Q: What does DFT (r2SCAN) give for CuCdGaS3 (space group Cm, no. 8)?
A: The cell volume per atom is 20.7 Å^3/atom.

Task: estimate the DFT (r2SCAN) result for La3AuN3 (space group P4/mmm).
Answer: cell volume per atom 18.5 Å^3/atom

Task: estimate the DFT (PBEsol) result for Al7PAs6 (space group R3m) (+1% biaxial strain in the (0001) plane).
Answer: cell volume per atom 22.9 Å^3/atom

Q: What does PET-OMat-S (machine-learned potential) give for Ti5Pt (space group C2/m, no. 12)?
A: The cell volume per atom is 16.6 Å^3/atom.